DFT-HSE06 run on rhombohedral Sc4Ca3O9 (space group R3) finished: computed E_g (direct) = 5.99 eV
DFT-PBEsol run on (110)-oriented tetragonal Hf2Sb surface (space group I4/mmm) finished: surface energy = 1.51 J/m²
DFT-r2SCAN run on Mn2BiTe (space group Pmma) finished: formation energy = -0.22 eV per atom
DFT-r2SCAN run on monoclinic Ti5Mn2Mg3N10 (space group Cm) finished: compression modulus = 232 GPa